When a rearranged form of amorphous Al2O3 with F, after adsorbing 7.2 HF per nm² (1.11 nm² cell) is calculated with r2SCAN+rVV10 (remark: a rebuilt layer, which a real surface needn't reach; one patch of a glass that a learned potential made), the avg. Bader partial charge, added F on 1 Al is -0.87 e and the d(F-Al), mean for added F bonded to 1 Al is 1.718 Å.

When the initial uptake of MoCl5 after the inhibitor p-toluidine (100 Pa; a full layer wherever it stays) on clean Mo(110) compared with amorphous SiO₂ with an OH density of 4.1 nm⁻² (precursor partial pressure 10 Pa) is calculated with transition-state theory on rev-vdW-DF2//r2SCAN+rVV10 (no better than guessing on published processes) (remark: this method missed its lab check on sticking probabilities; first steps on ideal surfaces, not a film's selectivity; one patch of a glass that a learned potential made; the slab has a lower form; this approach missed its lab check on selectivity; uptake on Mo(110) may be too high; uptake on SiO2 may be too low), the log10 of the uptake selectivity for Mo(110) over SiO₂ (ratio of rates) at 250 °C is 2.0 and the log10 of the uptake selectivity for Mo(110) over SiO₂ (ratio of rates) at 400 °C is 2.5.

When a freestanding ZrO₂ membrane with (101) faces and 3 cation layers, derived from the tetragonal P42/nmc polymorph (reference cell for hkl: 3.6 × 3.6 × 5.2 Å, adsorbate loading per face: 4 H₂O per 45 Å²) is calculated with r2SCAN on r2SCAN+rVV10 geometries (remark: not checked against measurements), the total energy referenced to the bulk monoclinic (P21/c) crystal and isolated H₂O molecules at T = 0 K is -77.0 meV per cation and the bulk energy difference ΔE, parent phase minus monoclinic (P21/c) phase is 79.8 meV per cation.

We ran RPBE on rescaled rev-vdW-DF2 geometries on the Cu_Ni defect 0.2 Å beneath the Al/Ni-terminated (110) surface of NiAl (remark: the same calculation in rev-vdW-DF2 missed its lab check on pure metals) and found that its substitution energy ΔE_sub (Cu source: solid Cu, Ni sink: bulk ferromagnetic Ni) is 0.44 eV and its E_seg (vs. equivalent site 4.2 Å deep, negative when this site is preferred) is -0.38 eV.

When the reaction O-H* + TaCl5 → O-TaCl4* + HCl on model SiOCH: methylated a-SiO₂, 2.8 Si-CH₃ nm⁻², 1.4 OH nm⁻² (1.45 nm² slab cell, gas phase at 10 Pa) is calculated with transition-state theory on ωB97M-V//r2SCAN+rVV10 (remark: r2SCAN+rVV10 missed its lab check on sticking probabilities; one patch of a glass that a learned potential made; the slab may have a lower form), the Arrhenius activation energy Ea with the adsorbed state as initial state, T = 250 °C is 0.62 eV, the log10 of the rate constant from the adsorbed state in s⁻¹ at 250 °C is 6.8, the lg(k_rev/s⁻¹), T = 250 °C is 8.2 and the log10 of the reactive uptake coefficient at 250 °C is -1.7.

When the aqueous cleavage of the B-O bond of B(OH)F-OSi(OH)3 (a cluster model of borosilicate glass) by water (3 further explicit waters, in pure water, associative path) is calculated with ωB97M-V/SMD//B3LYP-D4 (remark: this method missed its lab check; in ωB97M-V/SMD it lies below a neighboring minimum, so is no barrier from that side), the Gibbs free energy of the second transition state (H transfer) relative to the separated reactants at 25 °C is 7.0 kJ mol⁻¹ and the G_rel of the 3rd TS (H transfer, T = 25 °C, zero at separated reactants) is 19.7 kJ mol⁻¹.

When gaseous AlCl(NMe2)2⁻ (doublet, anion of: chlorobis(dimethylamido)aluminium) is calculated with ωB97X-D3(BJ), the distance between Al and Cl is 2.241 Å, the distance from the aluminum centre to a ligand nitrogen atom is 1.843 Å, the minimum bond angle θ(Cl–Al–N) is 105 deg, the largest chlorine–aluminum–nitrogen bond angle is 112 deg and the N–Al–N valence angle is 107 deg.

When one Rh atom on free-standing graphene with a divacancy is calculated with rev-vdW-DF2 on r2SCAN+rVV10 geometries (remark: not checked against measurements; leaving the opening costs more), the barrier to cross the sheet from its landing position is 0.71 eV.

When a Ga atom (bonded to 4 P at 2.39 Å; 7.8 Å into the In0.5Ga0.5P from the interface) in a stack of pseudomorphic In0.5Ga0.5P on GaAs(001) is calculated with r2SCAN ΔSCF on HSE06 geometries (remark: atoms' shifts narrowly missed their lab check; one small model of the interface; the alloy is an ordered stand-in; includes this model's interface dipole), the Ga 2p core-level shift with respect to the mean binding energy in the GaAs interior is 0.18 eV.

When Ge in Fd-3m, cubic (under [110] uniaxial tensile stress) is calculated with r²SCAN, the deformation energy ΔE at 1% strain in tension is 1.0 meV atom⁻¹, the deformation energy ΔE at 2.5% strain in tension is 5.9 meV atom⁻¹, the deformation energy ΔE at 5% strain in tension is 21.9 meV atom⁻¹, the deformation energy ΔE at 7.5% strain in tension is 46.4 meV atom⁻¹, the deformation energy ΔE at 10% strain in tension is 77.6 meV atom⁻¹ and the deformation energy ΔE at 12.5% strain in tension is 113.5 meV atom⁻¹.

We ran ωB97M-V/SMD//B3LYP-D4 on the intermediate in the aqueous cleavage of the Si-N bond of SiH-NH at a corner of the cage Si4(NH)6, whose other corners bear H (a cluster model of silicon nitride) by water (3 further explicit waters, in pure water, associative path; at this point: adduct) and found that its Wiberg bond index (WBI) for the Si-N bond to the departing group is 0.48, its charge of the central Si in Knizia's intrinsic atomic orbital scheme is 1.48 e, its IAO-derived partial atomic charge on the N being displaced is -0.94 e and its Wiberg bond order of the new Si–O bond is 0.56.

When CH₃C(O)OOH + Si(OH)(GeH₃)(SiH₃)₂ → CH₃COOH + Si(OH)(GeH₃)(SiH₃)(OSiH₃) (in water) (1 M undissociated species in pure water, implicit solvent only) is calculated with r2SCAN-D4/SMD//B3LYP-D4 (remark: checked against only a few measurements), the reaction Gibbs energy ΔrG at 25 °C is -499.1 kJ mol⁻¹.

We ran r²SCAN on the superlattice extrinsic stacking fault on (1 1 1) with displacement vector 1/3[-1 -1 2] on each of two planes in L12 Al3Li and found that its radius of the largest sphere containing no nuclei is 2.00 Å.

We ran r2SCAN+rVV10 on RuO4 adsorbed on amorphous Ta₂O₅ with 4.7 OH/nm² (1.27 nm² supercell) (remark: one patch of a glass that a learned potential made; the slab has a lower form) and found that its Δμ per cell on adsorption (positive for positive end outward) is -0.11 e Å, its zero-point energy correction to the adsorption energy is 0.02 eV and its ΔS_ads^harm at 250 °C, 1 bar is -146 J/(mol K).

We ran LC-ωPBE-D3(BJ)/SMD//B3LYP-D4 on the aqueous cleavage of the Si-N bond of Si(SiH3)(NH2)2-NHSiH3 (a cluster model of silicon-rich nitride) by OH⁻ (3 added explicit waters, c(etchant) = 1 mol/L, along the associative path) (remark: this method missed its lab check; the change with temperature is unreliable; ωB97M-V's Si-N barriers are far below those from measured etch rates) and found that its log10 of the reaction rate per bond in 1/s from the Eyring equation at 80 °C with 1 M etchant is 2.8.

We ran r2SCAN+SOC + Boltzmann transport with a constant mean free path on HfCoAs in Pnma, orthorhombic (r2SCAN-optimized geometry with lattice parameters b < a < c) (remark: not checked against measurements; its Fermi surface is small, so slight doping could change this greatly) and found that its [ρ(B) − ρ(0)]/ρ(0) (orbital, B ⊥ J, mean of three axes, Bλ = 100 T nm) is 5.1 %, its [ρ(B) − ρ(0)]/ρ(0) (orbital, B ⊥ J, mean of three axes, Bλ = 1000 T nm) is 190 %, its orbital contribution to the longitudinal magnetoresistance at Bλ = 100 T nm, averaged over x, y and z is 0.64 % and its orbital contribution to the longitudinal magnetoresistance at Bλ = 1000 T nm, averaged over x, y and z is 8.4 %.